Computed values

Within rigid-ion Morse (force field), tetragonal SZO (+2.4% biaxial strain in the (001) plane, other dimensions held) is found to have a strain energy of 17.43 meV atom⁻¹ and an average in-plane stress (σxx + σyy)/2 (tensile > 0) of 7.753 GPa. Within PET-OMAD-S (machine-learned potential), ordered Hf0.625Zr0.375N (space group Cm) (-3% uniaxial strain along [010], other dimensions held) is found to have a strain energy of 15.14 meV atom⁻¹ and a tension-positive uniaxial stress of -14.47 GPa. Within GGA-PBEsol, lanthanum yttrium tantalum oxide (LaYTa2O8) (space group P2) (+2% biaxial strain in the (010) plane, other dimensions held) is found to have a strain energy of 11.89 meV atom⁻¹ and an average in-plane stress (σxx + σyy)/2 (tensile > 0) of 7.486 GPa. RuNiSi2 (space group P21) (+1.6% uniaxial strain along [001]) was studied in GGA-PBEsol, where its strain energy equals 2.213 meV atom⁻¹ and its tension-positive uniaxial stress equals 3.756 GPa. iron cobalt nickel boride (Fe2CoNiB2) (space group Pma2) (+1.5% biaxial strain in the (001) plane, other dimensions held) was studied in GGA-PBEsol (remark: doubtful), where its strain energy equals 5.947 meV atom⁻¹. RuCo5Cu (space group P-6m2) (+2.4% shear strain between [0001] and [1-100]) was studied in SevenNet-l3i5 (machine-learned potential), where its strain energy equals 1.406 meV atom⁻¹ and its τ equals 1.599 GPa. Within MACE-MPA-0 (machine-learned potential), Pd2TeSe3 (space group P21) (-2.25% biaxial strain in the (010) plane) is found to have a strain energy of 5.286 meV atom⁻¹ and an average in-plane stress (σxx + σyy)/2 (tensile > 0) of -1.536 GPa. Within GGA-PBEsol, a sheet of TiSTe (+3% biaxial strain in its plane) is found to have a strain energy of 13.22 meV atom⁻¹ and an average in-plane stress (tensile positive) of 1.948 N/m. Within PET-OMat-S (machine-learned potential), α-gallium(III) nitride (+3% shear strain between [1-100] and [0001]) is found to have a strain energy of 3.439 meV atom⁻¹ and a τ of 3.008 GPa. Within PET-OMAD-S (machine-learned potential), 3R-ScCuO2 (+2.4% uniaxial strain along [0001], other dimensions held) is found to have a strain energy of 8.191 meV atom⁻¹ and a tension-positive uniaxial stress of 8.545 GPa. antifluorite magnesium plumbide (+3% uniaxial strain along [001], other dimensions held) was studied in EAM (force field), where its strain energy equals 2.243 meV atom⁻¹ and its tension-positive uniaxial stress equals 0.751 GPa. PdCoOS (space group R3m) (+2.4% uniaxial strain along [0001], other dimensions held) was studied in GGA-PBEsol, where its strain energy equals 10.38 meV atom⁻¹ and its tension-positive uniaxial stress equals 10.84 GPa.